DFT (PBEsol) predicts that the Σ33 (441)[1-10] STGB in CsCl-type IrAl (remark: not checked against measurements) has a GBE (grain boundary energy) of 1.461 J m-2.
hybrid DFT (HSE06) gives 4H-SiC (space group P63mc) (4H polytype, hexagonal (h) Si site) an on-site IFC of Si (softest axis) of 26.4 eV/Å², an on-site force constant of Si along the intermediate principal axis of 27.1 eV/Å² and an on-site spring constant k_max of silicon in the direction of greatest stiffness of 27.1 eV/Å².
transition-state theory on r2SCAN+rVV10 predicts that the reaction HfCp(NMe2)3 → Hf(C5H5)(NMe2)2* + NMe2* (HfCp(NMe2)3 = (cyclopentadienyl)tris(dimethylamido)hafnium) at a full inhibitor layer of butylphosphonic acid (bound by BuPO3H2 → PC4H10O3* + ½ H2; 5.4 per nm²) on clean (111) facet of Cu (1.48 nm² cell, gas at 10 Pa) (remark: not checked against measurements; a surface atom is drawn up, over an unknown barrier; from a constrained structure, not a true saddle; its electronic state is in doubt; the inhibitors move aside, over an unknown barrier; with estimated vibrations) has a log10 of the pre-exponential factor for the reaction from the adsorbed state in s⁻¹ at 250 °C of 9.8 and a log10(k/s⁻¹) from the adsorbed state at 250 °C of -27.0.
r2SCAN-D4//ωB97X-D3(BJ) gives the capture of a free electron by vapor-phase FeF(CO)2 with dissociation to FeF(CO)⁻ + CO (remark: not checked against measurements; a ground state's spin is unsure) a reaction threshold energy from thermochemistry at 0 K of -0.25 eV.
rev-vdW-DF2 on r2SCAN+rVV10 geometries predicts that Ni adatom on a free-standing 1T-HfS2 monolayer containing a single top-layer S vacancy (remark: the same calculation in r2SCAN+rVV10 missed its lab check) has a binding energy at the most stable site, relative to the free atom (positive = bound) of 4.72 eV, a penetration transition-state energy vs. free atom of -3.17 eV, a ΔE at the most stable site, relative to an adatom on the defect-free sheet of -0.28 eV and a transition-state energy of through-layer migration, adatom on the pristine layer as reference of 1.27 eV.
rev-vdW-DF2 gives the reaction AlCpI* → Al(Cp)* + I* on Al-terminated γ-TiAl(110) (remark: this method puts whole depositions too far uphill) a ΔE_rxn (species adsorbed separately) of 0.10 eV.
ωB97M-V//ωB97X-D3(BJ) predicts that the gas-phase dissociation SiEt⁻ → Si + C2H5⁻ (remark: not checked against measurements) has a 0 K dissociation energy of 3.84 eV.
B2GP-PLYP-D3(BJ)//ωB97X-D3(BJ) gives the gas-phase dissociative electron attachment e⁻ + Ru(iPrCp)2 → Ru(iPrCp) + iPrCp⁻ (remark: not checked against measurements) a reaction threshold energy from thermochemistry at 0 K of 4.62 eV.
DFT (PBEsol) predicts that diffusion of the interstitial H along the Σ5 (310)[001] symmetric tilt grain boundary in CsCl-type NiAl (remark: not checked against measurements) has a migration barrier along [001] of 0.24 eV, a migration barrier along [1-30] of 1.07 eV, a minimum migration barrier over directions, relative to the bulk value of -0.32 eV and a migration barrier in the easiest direction minus the bulk's, plus the segregation energy of -1.07 eV.
DFT (r2SCAN) gives a near-interface O vacancy with incorporated NH in model 2 of the a-SiO2/a-InGaZnO4 stack (1.3 Å into the amorphous InGaZnO4 from interface 2) (remark: one site in one model; not checked against measurements) a NH-radical binding energy (bound if >0), q = 0 before and after binding of 4.22 eV.
HSE06 on r2SCAN geometries predicts that an O atom (bonded to 2 In and 2 Ga; 2.75 Å from the defect) at an O vacancy holding one H (charge +1; as H on metal; the missing O was bonded to 3 In and 1 Zn; nearest metals Zn at 2.0 Å, In at 2.0 Å, In at 2.7 Å, In at 3.1 Å and Ga at 3.3 Å) in amorphous InGaZnO4 generated with a cooling rate of 3 K/ps (remark: such values missed their lab check; a learned potential made the glass) has a ¹⁷O quadrupolar coupling constant C_Q of -1.49 MHz.
DFT (r2SCAN) predicts that an In atom (bonded to 6 O at 2.06 to 2.61 Å) in amorphous phase of In-Ga-Zn-O with 1:2:1 cation stoichiometry (defect-free, quenched sample 4) (remark: such values missed their lab check, which had only other elements; a learned potential made the glass) has a nuclear quadrupole interaction constant C_Q(¹¹⁵In) of -206 MHz and a quadrupolar asymmetry parameter ηQ of 0.74.